Calculated properties

formula, space group, system, theory, remark, result
the reaction MoO2Br2(g) + 3 SiHCl3(g) + 5 H2(g) → MoSi2(s) + SiBr2(g) + 9 HCl(g) + 2 H2O(g), -, -, CCSD(T) with measured sublimation enthalpies and rev-vdW-DF2's formation energy of the solid, -, reaction enthalpy at 298 K 4.67 eV
amorphous Ga-Zn-O with Ga:Zn = 1:1, -, "O atom (neighbours Ga at 1.86 Å (which has 4 O), Ga at 1.93 Å (4 O), Ga at 1.97 Å (4 O); 1.86 Å from the defect) at an O vacancy (charge +2; the missing O was bonded to 2 Ga and 1 Zn; nearest metals Ga at 2.0 Å, Ga at 2.4 Å, Zn at 2.7 Å, Ga at 3.5 Å and Ga at 3.7 Å), broadening width 1 eV, energies corrected to reproduce the experimental peak in ZnO", r²SCAN with half a core hole, such values missed their lab check; a learned potential made the glass, onset energy of the oxygen K-edge NEXAFS spectrum at the 0.25 Mb level 532.41 eV; absorption-weighted mean photon energy ⟨E⟩ at the O K edge from 528 to 548 eV 539.11 eV; photon energy of the 1st of 3 absorption maxima at the oxygen K edge 533.7 eV; O K-edge NEXAFS peak energy (2nd peak out of 3) 538.6 eV; O K-edge photoabsorption peak location (no. 3 of 3) 544.8 eV
NiSi2, Fm-3m, Sn migration by the interstitial mechanism, RPBE on r²SCAN geometries, not checked against measurements, "activation energy for migration in three dimensions 1.69 eV; formation energy of the highest transition state for Sn migration, referenced to bulk Sn 6.44 eV"
reaction Si2Cl6* → SiCl2SiCl3* + Cl* on Si-terminated C54-TiSi2(111) precovered with 3.3 (Cp) per nm², -, 1.82 nm² surface supercell, harmonic transition-state theory on optB88-vdW//rev-vdW-DF2, "the same calculation in rev-vdW-DF2 missed its lab check on clean surfaces' barriers; the barrier may be too high, as the path starts above the reactants' lowest state; the barrier may be too low, as DFT didn't follow the whole path; may be too fast, as any rise to the separated fragments isn't counted", "lg(k_fwd/s⁻¹) at 200 °C -1.4; lg(k_fwd/s⁻¹) at 300 °C 1.1; lg(k_fwd/s⁻¹) at 400 °C 2.9; log10 of the probability of reaction per impinging gas molecule at 300 °C, provided the layer does not block it -9.2"
the gas-phase ion-pair formation e⁻ + TiCl3(dmae) → TiCl3⁻ + dmae⁺ (rearranged) + e⁻, -, dmae: 2-dimethylaminoethoxo, B2GP-PLYP-D3(BJ)//ωB97X-D3(BJ), not checked against measurements, thermochemical threshold at 0 K 7.35 eV
c-Si, -, "Co interstitial (Co_i), defect conc. 1E20/cm3, q = +1, 2 unpaired e⁻, excl. free-carrier scattering", HSE06 (partly with r²SCAN force constants) + T-matrix and Boltzmann transport, the same calculation in r2SCAN missed its lab check on dopants that give free carriers; leaves out scattering by the defect's spin or reorientation, average phonon-defect scattering rate at 1 THz due to force-constant changes only 0.0025 ns⁻¹; average phonon-defect scattering rate at 1.5 THz due to force-constant changes only 0.016 ns⁻¹; average phonon-defect scattering rate at 2 THz due to force-constant changes only 0.069 ns⁻¹; average phonon-defect scattering rate at 3 THz due to force-constant changes only 1.1 ns⁻¹; average phonon-defect scattering rate at 4 THz due to force-constant changes only 15 ns⁻¹; average phonon-defect scattering rate at 6 THz due to force-constant changes only 34 ns⁻¹
ferroelectric LiTaO3, R3c, Ce atom occupying a Ta lattice site (CeTa), DD-RSH-CAM, less sure for a partly filled d or f shell; not checked against measurements, trap level Et − Ev (3+/+) 1.96 eV; trap depth Ec − Et (3+/+) 4.58 eV; trap level Et − Ev (+/-) 2.00 eV; trap depth Ec − Et (+/-) 4.54 eV; trap level Et − Ev (-/2-) 5.01 eV; trap depth Ec − Et (-/2-) 1.53 eV
clean Ir(111) surface, -, "band of the bend of CH bonded to two C, Ir and Pt (mixed with the rock of CH2 bonded to C and Ir; the 5th highest in wavenumber of 5 such; 3 modes per cell) at the reacting site after the step Pt(MeCp)Me3 → C9H15Pt* + H* (Pt(MeCp)Me3 dissociates at a C-H bond of the ring's methyl), 1.0 nm² supercell", r²SCAN+rVV10, such values missed their lab check in r2SCAN+rVV10; the product may have lower forms, intensity-weighted average harmonic wavenumber 795 cm⁻¹; harmonic vibrational frequency upon H-to-D isotopic substitution 580 cm⁻¹
single Ga atom on freestanding 1T-ZrS2 monolayer with two S vacancies at nearest sites on opposite faces, -, "adatom binding site, substrate supercell of 46 atoms", r²SCAN+rVV10, the spin state depends on the k-mesh, highest occupied molecular orbital (HOMO) energy with respect to the vacuum on the atom's side of the sheet -5.12 eV; lowest unoccupied level relative to vacuum on the atom side -5.01 eV
"ZrO2:C in the monoclinic P21/c phase, C on 1.56% of the anion sublattice, compensating V_O on 1.56% of sites", -, "Zr32CO62 periodic cell, no epitaxial constraint, relaxed lattice", r²SCAN+rVV10, -, calculated density 5.775 g/cm³; effective polar vibrational mode frequency 351 cm⁻¹
intermediate in the gas-phase ligand metathesis Pt(CH2CHCH2)2 + Si2H6 → PtH(CH2CHCH2) + CH2CHCH2SiH2SiH3, -, "singlet state, reacting bonds present: old Pt–C and new Pt–H only", r²SCAN-D4//ωB97X-D3(BJ), not checked against measurements, relative enthalpy at 298 K (vs. separated reactants) -30.2 kJ/mol
OH-terminated α-cristobalite SiO2(101) with 4.9 single Si-OH groups per nm², -, "band of the O-H stretch of weakly hydrogen-bonded OH bonded to Si (one mode per cell) at the reacting site before the step O-Hf(C5H5)(NMe2)(OH)* + H2O → O-Hf(C5H5)(OH)2* + HNMe2 (earlier: HfCp(NMe2)3 binds at O-H and loses NMe2 as HNMe2, then H2O replaces the grafted group's NMe2 with OH, releasing HNMe2), 1.6 nm² supercell", DFT (PBEsol), -, mean length of the bonds involved in the stretch 0.982 angstrom
amorphous In-Zn-O with In:Zn = 1:1, -, "O atom (bonded to 3 In and 1 Zn; 2.99 Å from the defect) at an O vacancy with one H 4.1 Å away (charge -1; as H on metal; the missing O was bonded to 2 In and 2 Zn; the metals nearest to the vacant site are Zn at 1.6 Å, In at 1.8 Å, In at 2.5 Å, In at 3.1 Å and Zn at 3.3 Å)", r2SCAN meta-GGA, "such values missed their lab check; a learned potential made the glass; metals trap two of the electrons, and in HSE06 such forms are almost never as stable as charge +1", ¹⁷O C_Q -2.57 MHz; EFG tensor asymmetry 0.71
VC, Fm-3m, "F migration by the interstitial mechanism, at rest F takes a site of C and pushes that atom out, at the highest saddle for diffusion in three dimensions, F next to 2 V, host C displaced off the lattice sites", r2SCAN meta-GGA, "run without spin, though r2SCAN would give the crystal moments", "vibrational quantum of F for the lower of two modes orthogonal to the reaction coordinate (rigid host) 40 meV; ħω of F (stiffer of two modes perpendicular to the path, fixed host) 90 meV"
"initially bare Ru(10-10), after adsorbing 6.5 F per nm²", -, "reaction 1/2 F2(g) → F(surface), 0.92 nm² cell", rev-vdW-DF2//r²SCAN+rVV10, r2SCAN+rVV10 missed its lab check; its electronic state is in doubt; r2SCAN+rVV10's magnetism here may be an artefact, "integral reaction energy at this coverage, averaged from zero coverage -3.23 eV; mean energy of reaction for raising the coverage from 4.4 per nm² to this value -2.98 eV"
amorphous InGaZnO4, -, "O atom (bonded to 2 In, 1 Ga and 1 Zn; to 3 In and 1 Zn without the defect; 3.80 Å from the defect) at an O vacancy with one H 3.5 Å away (charge -1; as H on metal; the missing O was bonded to 3 In and 1 Zn; the metals nearest to the vacant site are Zn at 1.5 Å, Zn at 1.7 Å, Zn at 1.8 Å, Zn at 2.4 Å and Zn at 3.2 Å)", r2SCAN meta-GGA, "not checked against measurements; a learned potential made the glass; metals trap two of the electrons, and in HSE06 such forms are almost never as stable as charge +1; includes a lasting rearrangement of the glass; without the cell's charged background, about 0.2 eV higher per unit of positive charge; with the core hole its sign may differ", "O 1s XPS binding energy shift (initial-state approximation) referenced to the mean of all O sites in the defect-free film -0.38 eV; O 1s binding energy shift without final-state effects, relative to the same atom in the absence of the defect -0.25 eV"